Simulation summary

| Formula | Symmetry | Method | Result |
|---|---|---|---|
| Ca2Cu15Zn2 | R-3m | r²SCAN | quadrupole coupling size (Zn) 7.81 MHz; highest NQR line (Zn) 2.34 MHz |
| LaZrGe | I4/mmm | r²SCAN | quadrupole coupling size (Zr) 22.7 MHz; highest NQR line (Zr) 6.73 MHz; field gradient Vzz (Ge) -0.24 ×10²¹ V/m²; field gradient's asymmetry (Ge) 0.00; quadrupole coupling size (Ge) 1.15 MHz; highest NQR line (Ge) 0.192 MHz |
| La2MnVO6 | P2_1/c | r²SCAN+U | quadrupole coupling size (Mn) 11.6 MHz; highest NQR line (Mn) 3.47 MHz; field gradient Vzz (V) 7.61 ×10²¹ V/m²; field gradient's asymmetry (V) 0.83; quadrupole coupling size (V) 9.57 MHz; highest NQR line (V) 1.90 MHz |
| La2CoRuO8 | P-1 | r²SCAN+U | quadrupole coupling size (Co) 78.0 MHz; highest NQR line (Co) 15.3 MHz; field gradient Vzz (Ru) 11.0 ×10²¹ V/m²; field gradient's asymmetry (Ru) 0.38; quadrupole coupling size (Ru) 123 MHz; highest NQR line (Ru) 35.8 MHz |
| BaCa2Rh | Cmcm | r²SCAN | quadrupole coupling size (Ca) 1.59 MHz; highest NQR line (Ca) 0.341 MHz; field gradient Vzz (Rh) -5.07 ×10²¹ V/m²; field gradient's asymmetry (Rh) 0.41 |
| Zr2Rh5As | Pbam | r²SCAN | quadrupole coupling size (As) 60.7 MHz; highest NQR line (As) 32.5 MHz |
| Sc2MgPd4Ga | R-3m | r²SCAN | quadrupole coupling size (Mg) 0.286 MHz; highest NQR line (Mg) 0.086 MHz; field gradient Vzz (Ga) -0.12 ×10²¹ V/m²; field gradient's asymmetry (Ga) 0.00; quadrupole coupling size (Ga) 0.488 MHz; highest NQR line (Ga) 0.244 MHz |
| ScCu2In | P6_3/mmc | r²SCAN | quadrupole coupling size (Cu) 9.08 MHz; highest NQR line (Cu) 4.54 MHz; field gradient Vzz (In) 19.4 ×10²¹ V/m²; field gradient's asymmetry (In) 0.00; quadrupole coupling size (In) 363 MHz; highest NQR line (In) 60.4 MHz |